Computed values

[PET-MAD-S 1.6 (machine-learned potential)] orthorhombic NWZr [Imma] (remark: without LO-TO splitting): top optical phonon = 568 cm-1
[r²SCAN] monoclinic ordered Mg₀.₇₅Zn₀.₂₅O [C2/m], at 4.5 gigapascals: mean lattice thermal conductivity at 300 K = 18.37 W/(m K), mean lattice thermal conductivity at 300 K with a single isotope of each element = 19.37 W/(m K)